formula & case & theory & remark & result \\
\hline
methyl-functionalized amorphous SiO2 (model of SiOCH) with 2.8 Si-CH3/nm² and 1.4 OH/nm² & thiophene adsorbed, surface cell area 1.45 nm² & r²SCAN+rVV10 & one patch of a glass that a learned potential made; the slab may have a lower form & dipole moment change per cell upon adsorption (positive end outward = positive) 0.00 e Å; zero-point energy correction to the adsorption energy 0.02 eV; molar entropy of adsorption (harmonic) at 250 °C and 1 bar -146 J/(mol K) \\
clean TiN(100) surface & 1,2-ethanedithiol adsorbed, surface cell area 1.16 nm² & r²SCAN+rVV10 & its electronic state is in doubt & dipole moment change per cell upon adsorption (positive end outward = positive) 0.44 e Å; ΔΦ -0.70 eV; zero-point energy correction to the adsorption energy 0.04 eV; molar entropy of adsorption (harmonic) at 250 °C and 1 bar -175 J/(mol K) \\
β-Si3N4(0001) surface with OH and NH densities of 6.0 and 6.0 nm⁻², respectively & pyridine adsorbed, surface cell area 1.50 nm² & r²SCAN+rVV10 & the slab has a lower form & dipole moment change per cell upon adsorption (positive end outward = positive) 0.71 e Å; zero-point energy correction to the adsorption energy 0.02 eV; molar entropy of adsorption (harmonic) at 250 °C and 1 bar -157 J/(mol K) \\
bare Mo(110) & pinacolborane adsorbed, 1.12 nm² cell & r²SCAN+rVV10 & - & dipole moment change per cell upon adsorption (positive end outward = positive) 0.66 e Å; ΔΦ -1.09 eV; zero-point energy correction to the adsorption energy -0.08 eV; molar entropy of adsorption (harmonic) at 250 °C and 1 bar -181 J/(mol K) \\
dimerized Si(100)-(2×1) surface saturated with one Cl atom per dimer atom & (tert-butyl)phosphine adsorbed, surface cell area 1.18 nm² & r²SCAN+rVV10 & - & dipole moment change per cell upon adsorption (positive end outward = positive) 0.15 e Å; zero-point energy correction to the adsorption energy 0.01 eV; molar entropy of adsorption (harmonic) at 250 °C and 1 bar -148 J/(mol K) \\